[hybrid DFT (HSE06)] Pt3Ag2 [No. 139], (110) surface, 3.9 Å thick film (remark: doubtful): DOS within ~0.2 eV of EF = 0.547 states/eV per atom
[mBEEF] AuAg4Al [No. 65], (010) surface, 12.5 Å thick film: calculated band gap = 0.00 eV
[DFT (r2SCAN)] Ba2Pd4AuSn3 [No. 21], Sb replacing Sn (5-fold site), sublattice concentration 1/9: DOS within ~0.4 eV of EF = 0.505 states/eV per atom
[r2SCAN-L] In2Al5Sb7 [No. 119], Si replacing Al (site 3 of 3), sublattice concentration 1/10: calculated maximum bandgap in the neighbourhood of the Fermi energy = 0.576 eV, calculated HOMO-LUMO gap = 0.000 eV